First-principles data

baddeleyite (ZrO₂), Mn_Zr, charge +1, spin 2, about C1 symmetry, nucleus: Zr with 7 O at 2.04 to 2.28 Å, 3.14 Å from the atom with the most spin; r2SCAN on HSE06 geometries (remark: hardly checked against measurements for such a metal; the isotropic part lacks core polarization; in a test radical the isotropic part was over 25% off the all-electron value); ⁹¹Zr dipolar hyperfine term T (A∥ = a_iso + 2T) -0.50 MHz
ZrHfO₄ [Pc], Al_Hf–Ta_Hf center, polar orthorhombic phase, Hf and Zr in alternate (001) planes, charge +1, spin 1/2, about C1 symmetry, nucleus: Zr with 7 O at 2.01 to 2.37 Å, 2.37 Å from the atom with the most spin; r2SCAN on HSE06 geometries (remark: the isotropic part lacks core polarization; in a test radical the isotropic part was over 25% off the all-electron value); ⁹¹Zr dipolar hyperfine term T (A∥ = a_iso + 2T) -0.51 MHz